Mo4NbW5 (P4/mmm, #123)
functional: MACE-MPA-0 (machine-learned potential)
G_VRH: 130.0 GPa
VRH Young's modulus: 345.0 GPa
elastic stiffness c11: 560.2 GPa
elastic stiffness c12: 220.2 GPa
elastic stiffness c13: 221.3 GPa
elastic stiffness c33: 553.9 GPa

Ag6Al6MoTi2W (Fmmm, #69)
functional: EAM (force field)
G_VRH: 25.95 GPa
VRH Young's modulus: 71.39 GPa
highest phonon frequency at q = 0 for the cell used in the calculation: 272.3 cm-1
ΔH_mix relative to TiMoAg3Al3 (Pmmm) and TiWAg3Al3 (Pmmm): -0.495 meV/atom
ν (Hill average): 0.376
v_L (polycrystal): 4.267 km/s